DFT results

When tetragonal Na2ZnSiSe4 (I-4) is calculated with vdW-DF3-opt1 (remark: doubtful: it includes the strain energy of another functional's geometry), the formation energy is -0.79 eV per atom.

When the (1 0 0) facet of monoclinic RbAgInCl6 (C2) (3.5 Å film) is calculated with r²SCAN, the work function is 6.39 eV.

We ran r²SCAN on the (0 1 0) facet of monoclinic Zr2Ti3RuN6 (C2/m) (13.8 Å film) and found that its density of states within about 0.2 eV of the Fermi level is 0.605 states/eV per atom.

We ran AM05 on tetragonal Zn2PBr (I-42d) and found that its elastic constant C44 is 23.95 GPa, its Poisson's ratio (Hill average) is 0.329, its longitudinal speed of sound in a polycrystal is 4.052 km/s, its transverse speed of sound in a polycrystal is 2.045 km/s and its elastic Debye temperature is 238.1 K.

When Zr2TiS6 (C2/m) is calculated with PET-MAD-S 1.6+D3(BJ) (machine-learned potential), the lowest optical phonon at the zone centre (negative if imaginary) is 64.21 cm⁻¹.

We ran WC on the (0 1 0) facet of monoclinic Ba2CaWO6 (C2/m) (11.8 Å film) (remark: doubtful: it includes the strain energy of another functional's geometry) and found that its surface energy is 1.06 J/m².

When orthorhombic Fe6Co3Pt4Ni3 (Cmmm) is calculated with r²SCAN, the lattice constant a is 7.308 Å, the lattice constant b is 7.368 Å and the lattice constant c is 7.452 Å.

We ran PBEsol on tetragonal NbSe4 (P4/mcc) and found that its lattice constant a is 5.877 Å, its lattice constant c is 6.365 Å, its density is 6.176 g/cm³, its mean distance to the nearest neighbour is 2.552 Å and its shortest distance between two atoms is 2.524 Å.

When the (10-10) facet of hexagonal MgLaRu (P-62m) (18.8 Å film) is calculated with r²SCAN, the calculated band gap is 0.00 eV.

When the (1 0 0) facet of tetragonal Pt4Ni3Sn (I4/mmm) (7.8 Å film) is calculated with r²SCAN (remark: doubtful: the cell isn't fully relaxed), the surface energy is 1.91 J/m².

When rhombohedral Cd3Hg2Zn2S7 (R3m) is calculated with LDA (remark: doubtful: it includes the strain energy of another functional's geometry), the formation energy is -0.59 eV per atom.

We ran HISS on the (100) surface of FePd3Cu (Cmcm) (5.8 Å film) and found that its density of states within about 0.2 eV of the Fermi level is 0.204 states/eV per atom, its spin polarisation near the Fermi level is -14.52 % and its largest spin moment on one atom is 3.640 μB.

When tetragonal La2ScGe2 (P4/mbm) is calculated with BEEF-vdW, the density of states within about 0.2 eV of the Fermi level is 0.862 states/eV per atom.

We ran PET-OMat-S (machine-learned potential) on Pd substituting for Sn in Cu2ZnSnSe4 (I-42m) (1 in 4) and found that its substitution energy is 1.31 eV.

We ran PBEsol on monoclinic Sc3Zn7Ga2 (C2/m) and found that its formation energy is -0.32 eV per atom.

We ran HSE06 on monoclinic CsK2InF4 (Cm) and found that its formation energy is -2.49 eV per atom.

We ran PET-MAD-S 1.6 (machine-learned potential) on trigonal SrCaAu2Ga2 (P-3m1) and found that its bulk modulus is 50 GPa.

We ran mBEEF on the (0 1 0) facet of monoclinic ordered In0.25Al0.75P (Cm) (5.9 Å film) and found that its ionization potential is 6.12 eV.

When tetragonal Pb5SSe2Te2 (I4mm) is calculated with PET-OMat-S (machine-learned potential), the lowest optical phonon at the zone centre (negative if imaginary) is -59.61 cm⁻¹.

We ran HSE06 on the (001) surface of TiCu4 (Pnma) (12.8 Å film) and found that its work function is 4.71 eV.

We ran r²SCAN on a Zn atom occupying a Ga lattice site (Zn_Ga) (4-fold site) in orthorhombic Sr2Pt4Ga3Bi (C222) (1 in 9) and found that its density of states within about 0.4 eV of the Fermi level is 0.421 states/eV per atom.

We ran PBEsol on a Pb atom occupying a La lattice site (Pb_La) in LTO La2NiO4 (25% Pb) and found that its density of states within about 0.4 eV of the Fermi level is 0.233 states/eV per atom, its spin polarisation near the Fermi level is -8.12 %, its net spin moment of the cell is 1.849 μB and its largest spin moment on one atom is 0.758 μB.

When a Bi atom occupying a Mo lattice site (Bi_Mo) in tetragonal HfMoO4 (I41/amd) (1 in 4) is calculated with r²SCAN, the lattice constant a is 5.055 Å, the lattice constant c is 10.13 Å, the mean distance from the doped site to its 8 nearest neighbours is 2.335 Å and the change in volume per atom is 3.864 %.

When triclinic Ti3Al7 (P-1) is calculated with r²SCAN+SOC, the density of states within about 0.4 eV of the Fermi level is 0.437 states/eV per atom.

When the (0 1 0) facet of monoclinic LuBiO4 (C2/c) (16.4 Å film) is calculated with PBEsol+D3(BJ) (remark: doubtful: it includes the strain energy of another functional's geometry), the surface energy is 1.92 J/m².

We ran rev-vdW-DF2 on an ultrathin sheet of monoclinic As2Se3 (C2/m) (2 layers) and found that its ionization potential is 5.38 eV.

We ran PET-OMAD-S (machine-learned potential) on monoclinic La3BiTe2 (C2/m) (remark: doubtful: this method may have relaxed the cell to another structure than the given one) and found that its bulk modulus is 54 GPa.

We ran r²SCAN+rVV10 on a neutral native Sc interstitial (Sc_i) in hexagonal Sc6NiGa2 (P-62m) (27-atom cell) (remark: doubtful: a missing or small moment may come from starting with too little spin, or none) and found that its density of states within about 0.4 eV of the Fermi level is 0.931 states/eV per atom, its spin polarisation near the Fermi level is 4.34 %, its net spin moment of the cell is 0.788 μB and its largest spin moment on one atom is 0.335 μB.

When a neutral Xe interstitial defect (Xe_i) in orthorhombic Sr4AuZn3 (Pmm2) (32-atom cell) is calculated with r²SCAN, the largest shift of a host atom is 3.907 Å.

When the (1 0 0) facet of tetragonal GdZnAsO (P4/nmm) (5.9 Å film) is calculated with HSE06, the net magnetic moment is 1.75 μB per atom.

We ran HSE06 on EuPd3 (Pm-3m) (remark: doubtful: it includes the strain energy of another functional's geometry) and found that its formation energy is -0.64 eV per atom.

When the (110) surface of HfZrAg2 (P4mm) (7.3 Å film) is calculated with r²SCAN, the mean distance to the nearest neighbour is 2.846 Å, the distance between the film's outermost nuclei is 5.003 Å and the shortest distance between two atoms is 2.759 Å.